| Formula | System | Theory | Remark | Result |
|---|---|---|---|---|
| homogeneous gas-phase protolytic reaction between Ta(CH₃O)₅ and HI producing Ta(CH₃O)₄I and CH₃OH | - | ωB97M-V//ωB97X-D3(BJ) | this method missed its lab check on activation energies; a lower saddle may exist | activation enthalpy at 298 K (from separated reactants, singlet path) -17.1 kJ/mol |
| homogeneous gas-phase protolytic reaction between Hf(OH)₃I and H₂O producing Hf(OH)₄ and HI | - | PBE0-D3(BJ)//ωB97X-D3(BJ) | the same calculation in ωB97M-V missed its lab check on activation energies; the saddle lies below the separated products | activation enthalpy at 298 K (from separated reactants, singlet path) 17.3 kJ/mol |
| homogeneous gas-phase protolytic reaction between CrO₂Cl₂ and N₂H₄ producing CrO₂(NH₂NH)Cl and HCl | - | CCSD(T)//ωB97X-D3(BJ) | the same calculation in ωB97M-V missed its lab check on activation energies; its basis overbinds saddles with such heavy atoms, so the barrier is probably too low | activation enthalpy at 298 K (from separated reactants, singlet path) 8.8 kJ/mol |
| homogeneous gas-phase protolytic reaction between MoF₆ and HBr producing MoBrF₅ and HF | - | PW6B95-D3(BJ)//ωB97X-D3(BJ) | the same calculation in ωB97M-V missed its lab check on activation energies; part of the path wasn't followed, so the barrier may be higher | activation enthalpy at 298 K (from separated reactants, singlet path) 87.0 kJ/mol |
| the gas-phase protolysis Hf(N(CH3)2)3Cp + HI → Hf(N(CH3)2)3I + CpH | - | PW6B95-D3(BJ)//ωB97X-D3(BJ) | the same calculation in ωB97M-V missed its lab check on activation energies; a far lower saddle may exist | activation enthalpy at 298 K (from separated reactants, singlet path) 106.8 kJ/mol |
| homogeneous gas-phase protolytic reaction between SiH(CH₃)₃ and PH₃ producing CH₃Si(CH₃)₂PH₂ and H₂ | - | ωB97M-V//ωB97X-D3(BJ) | this method missed its lab check on activation energies | activation enthalpy at 298 K (from separated reactants, singlet path) 257.4 kJ/mol |
| the gas-phase reaction CF2C(OH)CHC(CF3)OH → CF2CCHC(CF3)O + H2O | - | PBE0-D3(BJ) | the same calculation in ωB97M-V missed its lab check on main-group barriers | activation enthalpy at 298 K (one step) 185.2 kJ/mol; activation entropy at 298 K and 1 bar (one step) 5 J/(mol K) |
| gas-phase reaction between SiF₄ and GeH₂ yielding the insertion product GeH₂FSiF₃ | - | PW6B95-D3(BJ)//ωB97X-D3(BJ) | the same calculation in ωB97M-V missed its lab check on activation energies | activation enthalpy at 298 K (from separated reactants, singlet path) 34.0 kJ/mol |
| vapor-phase oxidative addition (OA) step Pt(CH₃)₂(CO)₂ + Si₂H₆ → Pt(SiH₃)₂(CH₃)₂(CO)₂ | - | ωB97M-V//ωB97X-D3(BJ) | this method missed its lab check on activation energies | activation enthalpy at 298 K (from separated reactants, singlet path) 82.1 kJ/mol |
| homogeneous gas-phase protolytic reaction between Al(CH₃)ClI and HI producing AlClI₂ and CH₄ | - | CCSD(T)//ωB97X-D3(BJ) | the same calculation in ωB97M-V missed its lab check on activation energies; its basis overbinds saddles with such heavy atoms, so the barrier is probably too low | activation enthalpy at 298 K (from separated reactants, singlet path) 24.5 kJ/mol |
| gas-phase protolysis SiH(N(CH3)2)3 + PH3 → CH3N(CH3)Si(N(CH3)2)(PH2)N(CH3)CH3 + H2 | - | r²SCAN-D4//ωB97X-D3(BJ) | the same calculation in ωB97M-V missed its lab check on activation energies | activation enthalpy at 298 K (from separated reactants, singlet path) 217.4 kJ/mol |
| the gas-phase ligand exchange NbH3F2 + SiH4 → NbH4F + SiH3F | - | PW6B95-D3(BJ)//ωB97X-D3(BJ) | not checked against measurements; the saddle lies below the separated products | activation enthalpy at 298 K (from separated reactants, singlet path) 75.2 kJ/mol |
| gas-phase oxidative addition Mo(EtCp)2 + CH3OH → MoH(CH3O)(EtCp)2 | - | PBE0-D3(BJ)//ωB97X-D3(BJ) | the same calculation in ωB97M-V missed its lab check on activation energies | activation enthalpy at 298 K (from separated reactants, triplet path) 124.0 kJ/mol |
| gas-phase reaction Ir(hfac)(CO)₂ + HCl → IrCl(CO)₂ + Hhfac | Hhfac: hexafluoroacetylacetone (enol), hfac: hexafluoroacetylacetonate | r²SCAN-D4//ωB97X-D3(BJ) | the same calculation in ωB97M-V missed its lab check on activation energies; the saddle lies below the separated products | activation enthalpy at 298 K (from separated reactants, singlet path) 73.2 kJ/mol |
| homogeneous gas-phase protolytic reaction between Si(CH₃)₄ and CH₃SH producing Si(CH₃)₃(SCH₃) and CH₄ | - | ωB97M-V//ωB97X-D3(BJ) | this method missed its lab check on activation energies | activation enthalpy at 298 K (from separated reactants, singlet path) 223.9 kJ/mol |
| gas-phase abstraction Ni(Me-amd)2 + OH → Ni(CH3NC(CH2)NCH3)(Me-amd) + H2O | Me-amd: N,N'-dimethylacetamidinate | PW6B95-D3(BJ)//ωB97X-D3(BJ) | the same calculation in ωB97M-V missed its lab check on activation energies | activation enthalpy at 298 K (from separated reactants, doublet path) -68.0 kJ/mol |
| homogeneous gas-phase protolytic reaction between SiH(CH₃)₃ and CH₃SH producing Si(CH₃)₃(SCH₃) and H₂ | - | PBE0-D3(BJ)//ωB97X-D3(BJ) | the same calculation in ωB97M-V missed its lab check on activation energies | activation enthalpy at 298 K (from separated reactants, singlet path) 163.3 kJ/mol |
| homogeneous gas-phase protolytic reaction between Ta(CH₃)₃Cl₂ and HCOOH producing Ta(HCOO)(CH₃)₃Cl and HCl | - | r²SCAN-D4//ωB97X-D3(BJ) | the same calculation in ωB97M-V missed its lab check on activation energies; the saddle lies below the separated products | activation enthalpy at 298 K (from separated reactants, singlet path) -10.5 kJ/mol |
| the gas-phase protolysis SiHCl3 + HBr → SiHBrCl2 + HCl | - | ωB97M-V//ωB97X-D3(BJ) | this method missed its lab check on activation energies | activation enthalpy at 298 K (from separated reactants, singlet path) 155.7 kJ/mol |
| gas-phase silylation ScCp2Cl + SiH4 → Sc(SiH3)CpCl + CpH | - | ωB97M-V//ωB97X-D3(BJ) | not checked against measurements; the saddle lies below the separated products | activation enthalpy at 298 K (from separated reactants, singlet path) 145.0 kJ/mol |
| the gas-phase ligand exchange RhCl3 + GeH4 → RhHCl2 + GeH3Cl | - | PBE0-D3(BJ)//ωB97X-D3(BJ) | not checked against measurements; a ground state's spin is unsure | activation enthalpy at 298 K (from separated reactants, triplet path) -59.5 kJ/mol |
| gas-phase protolysis TiHCpCl2 + H2 → TiH2CpCl + HCl | - | PBE0-D3(BJ)//ωB97X-D3(BJ) | the same calculation in ωB97M-V missed its lab check on activation energies; the saddle lies below the separated products | activation enthalpy at 298 K (from separated reactants, singlet path) 162.9 kJ/mol |
| the gas-phase oxidative addition NbCp(CO)3 + CH4 → NbH(CH3)Cp(CO)3 | - | PBE0-D3(BJ)//ωB97X-D3(BJ) | the same calculation in ωB97M-V missed its lab check on activation energies; part of the path wasn't followed, so the barrier may be higher | activation enthalpy at 298 K (from separated reactants, singlet path) 50.7 kJ/mol |
| the gas-phase protolysis Ni(CH2CHCH2)Cp + HN(CH3)2 → Ni(N(CH3)2)Cp + CH3CHCH2 | - | r²SCAN-D4//ωB97X-D3(BJ) | the same calculation in ωB97M-V missed its lab check on activation energies; the saddle lies below the separated products | activation enthalpy at 298 K (from separated reactants, singlet path) 52.3 kJ/mol |